Calculated properties

| Crystal | Space group | Theory | Result |
|---|---|---|---|
| PtSbAs | P2$_{1}$3 | r²SCAN | Pt–As nearest-neighbor distance 2.55 Å; Sb–As nearest-neighbor distance 2.61 Å |
| Y3PtGe3 | C2/m | r²SCAN | Pt–Ge nearest-neighbor distance 2.51 Å; Ge–Ge nearest-neighbor distance 2.65 Å; Y–Ge nearest-neighbor distance 2.92 Å |
| HoFeGe$_{2}$ | P2$_{1}$/m | r²SCAN | Fe–Ge nearest-neighbor distance 2.29 Å; Ho–Fe nearest-neighbor distance 3.03 Å |
| LiGd(CO$_{3}$)$_{2}$ | C2/c | r²SCAN | C–O nearest-neighbor distance 1.27 Å; Li–O nearest-neighbor distance 1.85 Å; Gd–O nearest-neighbor distance 2.40 Å |
| SrCaMgSbAs | Cmc2$_{1}$ | r2SCAN+rVV10 | Mg–As nearest-neighbor distance 2.75 Å; Mg–Sb nearest-neighbor distance 2.78 Å; Ca–Sb nearest-neighbor distance 3.17 Å; Sr–As nearest-neighbor distance 3.18 Å |
| HfNbGe | Pnma | r²SCAN | Nb–Ge nearest-neighbor distance 2.64 Å; Hf–Ge nearest-neighbor distance 2.78 Å |
| La$_{3}$MgGaSe$_{7}$ | P6$_{3}$ | r2SCAN+rVV10 | Ga–Se nearest-neighbor distance 2.37 Å; Mg–Se nearest-neighbor distance 2.71 Å; La–Se nearest-neighbor distance 2.98 Å |
| SrCa$_{2}$ | P4/nmm | r²SCAN | Ca–Ca nearest-neighbor distance 3.89 Å; Sr–Sr nearest-neighbor distance 4.08 Å |
| CaHgAl$_{2}$Br$_{8}$ | R$\bar{3}$ | r2SCAN+rVV10 | Al–Br nearest-neighbor distance 2.24 Å; Ca–Br nearest-neighbor distance 2.90 Å; Hg–Br nearest-neighbor distance 3.83 Å |
| Ba$_{8}$P$_{4}$OF$_{2}$ | I4/mmm | r2SCAN+rVV10 | Ba–O nearest-neighbor distance 2.52 Å; Ba–F nearest-neighbor distance 2.56 Å; Ba–P nearest-neighbor distance 3.16 Å |
| Nb$_{6}$Mo$_{5}$Pd | Immm | r²SCAN | Nb–Mo nearest-neighbor distance 2.76 Å; Nb–Pd nearest-neighbor distance 2.82 Å |
| PaIBr | C2/m | r2SCAN+rVV10 | Pa–Br nearest-neighbor distance 2.95 Å; Pa–I nearest-neighbor distance 3.15 Å |
| RbKCoCl$_{4}$ | P2$_{1}$/m | r2SCAN+U+rVV10 | Co–Cl nearest-neighbor distance 2.26 Å; K–Cl nearest-neighbor distance 3.10 Å; Rb–Cl nearest-neighbor distance 3.26 Å |
| CaCo$_{6}$Sb$_{4}$ | P$\bar{6}$m2 | r²SCAN | Co–Sb nearest-neighbor distance 2.48 Å; Co–Co nearest-neighbor distance 2.61 Å; Ca–Sb nearest-neighbor distance 3.05 Å |
| NdSb | P4/mmm | r2SCAN+rVV10 | Nd–Sb nearest-neighbor distance 3.36 Å |
| LaFe5Al7 | Imm2 | r²SCAN | Fe–Fe nearest-neighbor distance 2.49 Å; Fe–Al nearest-neighbor distance 2.53 Å; La–Al nearest-neighbor distance 3.02 Å |